DFT results

When the Zn_{Sn}-Zn_{Sn} complex in rutile SnO2 (charge -3, spin 1/2, about Cs symmetry, nucleus: Sn with 6 O at 2.00 to 2.08 Å, 4.66 Å from the atom with the most spin) is calculated with PBEsol on HSE06 geometries (remark: a mean over unlike nuclei or directions; another electronic state than HSE06's; the isotropic part lacks core polarization), the Fermi contact term of the ¹¹⁹Sn hyperfine interaction is 14.4 MHz and the anisotropic ¹¹⁹Sn hyperfine coupling constant b (A∥ = a + 2b) is -2.90 MHz.